## hydroxylated monoclinic HfO₂(1̄11) surface with 2.3 terminal and 2.3 bridging OH groups per nm², reaction O-H* + MoO2Cl2 → O-MoO2Cl* + HCl at a full inhibitor layer of butanethiol (bound by BuSH + OH* → C4H9S* + H2O; 3.8 per nm²), less one molecule per cell,, 10 Pa gas pressure, 1.31 nm² cell
transition-state theory on optB88-vdW//r²SCAN+rVV10 results
remark: not checked against measurements; from a constrained structure, not a true saddle; with estimated vibrations
log10(r_net / s⁻¹) per site at 250 °C, competing reactions neglected: -0.9
log10(r_net / s⁻¹) per site at 400 °C, competing reactions neglected: 2.1
log10(r_net / s⁻¹) per site at 550 °C, competing reactions neglected: 2.2